DFT results

Crystal & Symmetry & System & Theory & Remark & Result \\
\hline
Ti2Ag & I4/mmm & - & BEEF-vdW & - & density of states within about 0.2 eV of the Fermi level 0.814 states/eV per atom; mean Fermi velocity 3.029 10⁵ m/s \\
Zr3Au2Cd & P4/mmm & constrained to the Zr3Au2In lattice & HSE03+SOC & - & density of states within about 0.2 eV of the Fermi level 0.936 states/eV per atom \\
Ta5V & P4/mmm & +3% strain applied along the [110] axis & PBEsol & - & density of states within about 0.2 eV of the Fermi level 1.426 states/eV per atom; energy relative to the unstrained cell 8.082 meV/atom; uniaxial stress, positive in tension 4.803 GPa \\
RuNiPt2 & Fm-3m & constrained to the RuNiAl2 lattice & LDA & - & density of states within about 0.2 eV of the Fermi level 1.405 states/eV per atom; mean Fermi velocity 2.718 10⁵ m/s; spin polarisation near the Fermi level -11.03 %; largest spin moment on one atom 0.772 μB \\
VRh2Ir & P4/mmm & - & HSE06 & - & density of states within about 0.2 eV of the Fermi level 0.361 states/eV per atom; mean Fermi velocity 6.571 10⁵ m/s \\
La4AsPI4 & C2/m & constrained to the La4AsPBr4 lattice & r²SCAN+D3(BJ) & - & density of states within about 0.2 eV of the Fermi level 0.336 states/eV per atom \\
TaCo & Pm-3m & - & optB86b-vdW & not the ground state & density of states within about 0.2 eV of the Fermi level 1.129 states/eV per atom; mean Fermi velocity 2.632 10⁵ m/s; spin polarisation near the Fermi level -7.69 %; largest spin moment on one atom 1.359 μB \\
Ta5Nb3 & P4/mmm & - & WC & - & density of states within about 0.2 eV of the Fermi level 1.403 states/eV per atom \\
Ti2GeSSe5 & P3m1 & - & rVV10 & - & density of states within about 0.2 eV of the Fermi level 0.246 states/eV per atom; shear modulus (Hill average) 20.36 GPa; Young's modulus (Hill average) 52.14 GPa; elastic constant C11 107.6 GPa; elastic constant C12 33.65 GPa; elastic constant C13 18.95 GPa \\
Mg2Cu3Bi & R-3m & - & LDA (VWN) & - & density of states within about 0.2 eV of the Fermi level 0.378 states/eV per atom \\
Rh3Pt & Pm-3m & - & r2SCAN & - & density of states within about 0.2 eV of the Fermi level 1.522 states/eV per atom; mean Fermi velocity 4.295 10⁵ m/s; Drude plasma energy (mean over directions) 9.469 eV; resistivity times mean free path, ρλ (mean over directions) 3.326 10⁻¹⁶ Ω m²; energy relative to the I4/mmm structure 4.31 meV/atom \\
CaAu2Al & R-3m & - & rev-vdW-DF2 & - & density of states within about 0.2 eV of the Fermi level 0.463 states/eV per atom; mean Fermi velocity 7.861 10⁵ m/s \\
IrCoNi2Si2 & P4mm & on the lattice of IrPdNi2Si2 & r²SCAN+SOC & - & density of states within about 0.2 eV of the Fermi level 0.598 states/eV per atom; largest spin moment on one atom 1.442 μB; largest orbital moment on one atom, in size 0.044 μB \\
MgLaIr2Ge2 & P-3m1 & - & HSE06 & - & density of states within about 0.2 eV of the Fermi level 0.378 states/eV per atom \\
W2VMoC4 & R3m & constrained to the Ti2VMoC4 lattice & PBEsol & - & density of states within about 0.2 eV of the Fermi level 0.530 states/eV per atom \\
Co3Si & P6_3/mmc & -2.4% strain applied along the [0001] axis & MS-B86bl & - & density of states within about 0.2 eV of the Fermi level 0.809 states/eV per atom; energy relative to the unstrained cell 9.055 meV/atom; uniaxial stress, positive in tension -11.98 GPa \\
Sn5Ge2Si3 & R3m & - & MS1 & - & density of states within about 0.2 eV of the Fermi level 0.119 states/eV per atom \\
TiPt4Al & Cmmm & +1% equibiaxial strain in (001) & HSE06 & - & density of states within about 0.2 eV of the Fermi level 0.341 states/eV per atom; energy relative to the unstrained cell 1.937 meV/atom; mean in-plane stress, positive in tension 2.093 GPa \\
Fe6SnSi & P4/mmm & - & SOGGA11 & - & density of states within about 0.2 eV of the Fermi level 0.910 states/eV per atom; spin polarisation near the Fermi level -29.35 %; largest spin moment on one atom 2.636 μB \\
BaCaAu2Ag2 & P-3m1 & at 4 GPa & PBEsol & - & density of states within about 0.2 eV of the Fermi level 0.305 states/eV per atom \\
TiMo2TaSi4 & Pmm2 & -3% uniaxial strain along [010] & MS1 & - & density of states within about 0.2 eV of the Fermi level 0.473 states/eV per atom; energy relative to the unstrained cell 11.24 meV/atom; uniaxial stress, positive in tension -6.989 GPa \\
Pd2NiSn & Fm-3m & - & v2-sregTM & - & density of states within about 0.2 eV of the Fermi level 0.584 states/eV per atom; mean Fermi velocity 5.935 10⁵ m/s \\
Ta3Nb & Cmcm & - & optB86b-vdW & - & density of states within about 0.2 eV of the Fermi level 1.353 states/eV per atom \\
SrMgGaGe2 & I-4m2 & - & LDA (VWN) & - & density of states within about 0.2 eV of the Fermi level 0.326 states/eV per atom \\